Computed values

We ran r2SCAN meta-GGA on calcium iridate (R-3) and found that its maximum integrated spin magnetization within an atomic sphere is 0.45 Bohr magnetons.

When CrPdAl2 (P4/mmm) is calculated with r2SCAN meta-GGA, the maximum integrated spin magnetization within an atomic sphere is 3.29 Bohr magnetons.

We ran r2SCAN meta-GGA on Cr3PdPt12 (P4/mmm) and found that its maximum integrated spin magnetization within an atomic sphere is 3.27 Bohr magnetons.

We ran r2SCAN meta-GGA on Ti2Zn3 (I4/mmm) and found that its maximum integrated spin magnetization within an atomic sphere is 0.76 Bohr magnetons.

We ran r2SCAN meta-GGA on Fe2ZrAl (Fm-3m) and found that its maximum integrated spin magnetization within an atomic sphere is 2.34 Bohr magnetons.

When Y2CrGaC (P4/mmm) is calculated with r2SCAN meta-GGA, the maximum integrated spin magnetization within an atomic sphere is 2.34 Bohr magnetons.

When Cr2Pd4Pt3 (C2/m) is calculated with r2SCAN meta-GGA, the maximum integrated spin magnetization within an atomic sphere is 3.20 Bohr magnetons.

When Gd(OH)2I (P21/m) is calculated with r2SCAN+rVV10, the maximum integrated spin magnetization within an atomic sphere is 6.89 Bohr magnetons.

When MnPd14Sb (P4/mmm) is calculated with r2SCAN meta-GGA, the maximum integrated spin magnetization within an atomic sphere is 4.23 Bohr magnetons.

We ran r2SCAN meta-GGA on Li3Mn2TiS6 (C2/m) and found that its maximum integrated spin magnetization within an atomic sphere is 3.91 Bohr magnetons.

When NpZrS4 (C2/m) is calculated with r2SCAN+rVV10, the maximum integrated spin magnetization within an atomic sphere is 2.90 Bohr magnetons.

When TaVPt2 (Cmmm) is calculated with r2SCAN meta-GGA, the maximum integrated spin magnetization within an atomic sphere is 1.61 Bohr magnetons.

We ran r2SCAN+U on CeCmCl5 (P21/m) and found that its maximum integrated spin magnetization within an atomic sphere is 6.85 Bohr magnetons.

When FrVBr3 (P63/mmc) is calculated with r2SCAN+U+rVV10, the maximum integrated spin magnetization within an atomic sphere is 2.55 Bohr magnetons and the total energy of the lowest non-AM ordering minus that of the lowest AM ordering is -0.5 meV per magnetic atom.

When BaAg2RuF8 (P2/m) is calculated with r2SCAN meta-GGA, the maximum integrated spin magnetization within an atomic sphere is 1.15 Bohr magnetons.

When ZnMnTeSe (R3m) is calculated with r2SCAN+rVV10, the maximum integrated spin magnetization within an atomic sphere is 4.28 Bohr magnetons.